Simulation summary

AgMgBeAlSe4 (I-4, No. 82) was studied in HSE06 hybrid DFT, where its calculated direct band gap equals 3.18 eV. Within r2SCAN+rVV10, LiAs3O8 (P2_1/c, No. 14) is found to have a total magnetic moment per atom of 0.0 μB/atom. Bi6CuHf6S19Cl5 (P2_1/m, No. 11) was studied in HSE06 hybrid DFT, where its calculated energy gap equals 1.7 eV. lithium tungsten oxide (LiWO3) (P-1, No. 2) was studied in r2SCAN meta-GGA, where its G-modulus equals 41 GPa and its Young's modulus equals 108 GPa. the Eu-Pb-Bi compound EuPb2Bi (P4/mmm, No. 123) was studied in r2SCAN+rVV10, where its particle elongation (Gibbs–Wulff construction) equals 1, its flatness of the minimum-surface-energy crystal shape equals 1.09, its ⟨γ⟩_Wulff equals 0.63 J m⁻², its ΔEf (5 nm particle) equals -0.380 eV/atom and its ECS sphericity equals 0.94. The (112) surface of zirconium osmium iridium antimonide (Zr2OsIrSb2) (P-4m2, No. 115) was studied in r2SCAN meta-GGA, where its workfunction equals 4.0 eV. Within r2SCAN meta-GGA, the (110) surface of rhodium tin antimonide (RhSnSb) (F-43m, No. 216) is found to have a γ_surf of 0.6 J m⁻². Within r2SCAN+rVV10, ferric arsenate (FeAsO4) (P3_121, No. 152) is found to have a bulk modulus of 28 GPa.